Computed values

At the LDA level, polar orthorhombic (Pca21) ZrO2 with Cd on 6.25% of the cation sites and compensating vacancies on 3.12% of the O sites (stress-free, one quasi-random Zr30Cd2O62 cell, lowest unconstrained path found for polarization reversal in 32 formula units) (remark: not checked against measurements) shows a switching barrier of 28.7 meV per formula unit.
At the PBEsol level, polar orthorhombic (Pca21) Hf0.5Zr0.5O2 with uncompensated vacancies on 3.12% of the O sites (stress-free, one quasi-random Hf16Zr16O62 cell, uniform polarization reversal with the polar and spacer layers swapping roles) (remark: not checked against measurements) shows a switching barrier of 62.7 meV per formula unit, an energy of the reversed state relative to the start, with the dopants left in place of 14.7 meV per formula unit and a spontaneous polarization (half the charge switched along c) of 55.5 μC/cm².
At the PBEsol level, Pca2₁ ZrO2 with 6.25% Ce on the cation sites ((111) film at -1% biaxial strain, one quasi-random Zr30Ce2O64 cell, uniform polarization reversal with oxygen crossing the cation planes, through Pbcm) (remark: not checked against measurements) shows a switching barrier of 130.7 meV per formula unit, an energy of the reversed state relative to the start, with the dopants left in place of 2.5 meV per formula unit and a spontaneous polarization (half the charge switched along c) of 67.2 μC/cm².
At the r²SCAN level, Pca2₁ ZrO2 with 3.12% Ba on cation sites, compensated by vacancies on 1.56% of O sites ((111) film at +3% biaxial strain, one quasi-random Zr31BaO63 cell, lowest unconstrained path found for polarization reversal in 32 formula units) (remark: not checked against measurements) shows a switching barrier of 14.3 meV per formula unit.
At the r²SCAN+rVV10 level, Pca2₁ Hf0.5Zr0.5O2 with 6.25% Gd on cation sites, compensated by vacancies on 1.56% of O sites ((001) film at +1% biaxial strain, one quasi-random Hf15Zr15Gd2O63 cell, uniform polarization reversal through the tetragonal structure) (remark: not checked against measurements; the tetragonal structure is no minimum here, so the path may pass by others) shows a switching barrier of 52.6 meV per formula unit, an energy of the reversed state relative to the start, with the dopants left in place of 20.5 meV per formula unit and a spontaneous polarization (half the charge switched along c) of 45.4 μC/cm².
At the r²SCAN+rVV10 level, w-AlN:Gd with Gd at 8.33% of cation sites ((0001) film at +1% biaxial strain, one quasi-random Al44Gd4N48 cell, lowest unconstrained path found for polarization reversal in 48 formula units) (remark: not checked against measurements) shows a switching barrier of 68.5 meV per formula unit.
According to r²SCAN+rVV10, Sc-doped, O-deficient Pca2_1 HfO2 with Sc on 6.25% of cation sites and O vacancies on 1.56% (charge-compensating) plus 1.56% (uncompensated) of the O sites (stress-free, one quasi-random Hf30Sc2O62 cell, uniform polarization reversal with oxygen crossing the cation planes, through Pbcm) (remark: not checked against measurements) has a switching barrier of 166.4 meV per formula unit, an energy of the reversed state relative to the start, with the dopants left in place of 11.9 meV per formula unit and a spontaneous polarization (half the charge switched along c) of 67.4 μC/cm².
According to r²SCAN, wurtzite Al0.75Sc0.25N with 2.08% Mg on the cation sublattice and 2.08% O on the anion sublattice (stress-free, one quasi-random Al35Sc12MgN47O cell, uniform polarization reversal through the layered hexagonal structure) (remark: not checked against measurements) has a switching barrier of 129.2 meV per formula unit and an energy of the reversed state relative to the start, with the dopants left in place of 11.0 meV per formula unit.
At the HSE06 on r²SCAN+rVV10 geometries level, wurtzite GaN with Lu on 8.33% of the cation sites ((0001) film at -1% biaxial strain, one quasi-random Ga44Lu4N48 cell, uniform polarization reversal through the layered hexagonal structure) (remark: not checked against measurements) shows a switching barrier of 563.4 meV per formula unit.
At the LDA level, w-AlN:In with In at 8.33% of cation sites ((0001) film at -2% biaxial strain, one quasi-random Al44In4N48 cell, lowest unconstrained path found for polarization reversal in 48 formula units) (remark: not checked against measurements) shows a switching barrier of 103.5 meV per formula unit.
At the r²SCAN+rVV10 level, w-Al0.83Sc0.17N:Gd with Gd at 2.08% of cation sites (stress-free, one quasi-random Al39Sc8GdN48 cell, uniform polarization reversal through the layered hexagonal structure) (remark: not checked against measurements) shows a switching barrier of 157.1 meV per formula unit and an energy of the reversed state relative to the start, with the dopants left in place of 1.7 meV per formula unit.
According to HSE06 on r²SCAN+rVV10 geometries, lanthanum- and silicon-doped Pca2_1 Hf0.5Zr0.5O2 with the two dopants on 6.25% and 3.12% of the cation sites respectively and 1.56% of the O sites vacant for charge compensation (stress-free, one quasi-random Zr15Hf14La2SiO63 cell, uniform polarization reversal with the polar and spacer layers swapping roles) (remark: not checked against measurements; includes an atom's hop to another site) has a switching barrier of 57.5 meV per formula unit.
According to LDA, Lu,Ta-codoped polar orthorhombic Hf0.5Zr0.5O2 (Pca2₁) with 12.5% Lu and 12.5% Ta on the cation sites (stress-free, one quasi-random Hf12Zr12Lu4Ta4O64 cell, uniform polarization reversal with the polar and spacer layers swapping roles) (remark: not checked against measurements; another path to the same state is lower) has a switching barrier of 123.9 meV per formula unit.
According to r²SCAN, w-Al0.75Sc0.25N:La with La at 8.33% of cation sites ((0001) film at -1% biaxial strain, one quasi-random Al32Sc12La4N48 cell, lowest unconstrained path found for polarization reversal in 48 formula units) (remark: not checked against measurements) has a switching barrier of 58.7 meV per formula unit.
At the r²SCAN+rVV10 level, Pca2₁ Hf0.5Zr0.5O2 with 6.25% Ti on the cation sites ((111) film at +1% biaxial strain, one quasi-random Hf15Zr15Ti2O64 cell, uniform polarization reversal with the polar and spacer layers swapping roles) (remark: not checked against measurements; another path to the same state is lower) shows a switching barrier of 64.7 meV per formula unit.
At the HSE06 on r²SCAN+rVV10 geometries level, w-AlN:Gd with Gd at 33.3% of cation sites ((0001) film at +3% biaxial strain, one quasi-random Al32Gd16N48 cell, uniform polarization reversal through the layered hexagonal structure) (remark: not checked against measurements) shows a switching barrier of 235.1 meV per formula unit.
At the r²SCAN+rVV10 level, the polar o-phase of HfO2 (Pca2₁) ((001) film at +1% biaxial strain, uniform polarization reversal with the polar and spacer layers swapping roles) (remark: not checked against measurements; the band's highest image may be no saddle) shows a switching barrier of 88.6 meV per formula unit.
At the PBEsol level, Pca2₁ ZrO2 with 3.12% Gd on cation sites and 1.56% F on anion sites (stress-free, one quasi-random Zr31GdO63F cell, uniform polarization reversal with the polar and spacer layers swapping roles) (remark: not checked against measurements) shows a switching barrier of 46.7 meV per formula unit, an energy of the reversed state relative to the start, with the dopants left in place of 15.8 meV per formula unit and a spontaneous polarization (half the charge switched along c) of 52.8 μC/cm².
According to HSE06 on r²SCAN+rVV10 geometries, Pca2₁ Hf0.5Zr0.5O2 with 6.25% Ce on the cation sites ((111) film at +3% biaxial strain, one quasi-random Hf15Zr15Ce2O64 cell, lowest unconstrained path found for polarization reversal in 32 formula units) (remark: not checked against measurements) has a switching barrier of 3.6 meV per formula unit.
At the LDA level, wurtzite AlN with Y on 16.7% of the cation sites ((0001) film at -3% biaxial strain, one quasi-random Al40Y8N48 cell, uniform polarization reversal through the layered hexagonal structure) (remark: not checked against measurements) shows a switching barrier of 565.3 meV per formula unit and an energy of the reversed state relative to the start, with the dopants left in place of 7.6 meV per formula unit.
At the HSE06 on r²SCAN+rVV10 geometries level, Pca2₁ Hf0.5Zr0.5O2 with 6.25% Y on cation sites, compensated by vacancies on 1.56% of O sites ((111) film at +2% biaxial strain, one quasi-random Hf15Zr15Y2O63 cell, uniform polarization reversal with the polar and spacer layers swapping roles) (remark: not checked against measurements) shows a switching barrier of 27.2 meV per formula unit.
According to PBEsol, Pca2₁ ZrO2 with 6.25% Bi on cation sites, compensated by vacancies on 1.56% of O sites (stress-free, one quasi-random Zr30Bi2O63 cell, uniform polarization reversal with oxygen crossing the cation planes, through Pbcm) (remark: not checked against measurements) has a switching barrier of 129.7 meV per formula unit, an energy of the reversed state relative to the start, with the dopants left in place of 1.4 meV per formula unit and a spontaneous polarization (half the charge switched along c) of 66.1 μC/cm².
According to r²SCAN, polar orthorhombic (Pca21) HfO2 with Ce on 6.25% of the cation sites ((111) film at +3% biaxial strain, one quasi-random Hf30Ce2O64 cell, uniform polarization reversal through the tetragonal structure) (remark: not checked against measurements; the tetragonal structure is distorted) has a switching barrier of 26.8 meV per formula unit, an energy of the reversed state relative to the start, with the dopants left in place of -5.8 meV per formula unit and a spontaneous polarization (half the charge switched along c) of 38.0 μC/cm².
At the LDA level, magnesium- and titanium-codoped wurtzite GaN, with 25% and 25% of cation sites occupied, respectively (stress-free, one quasi-random Ga24Mg12Ti12N48 cell, lowest unconstrained path found for polarization reversal in 48 formula units) (remark: not checked against measurements) shows a switching barrier of 83.2 meV per formula unit.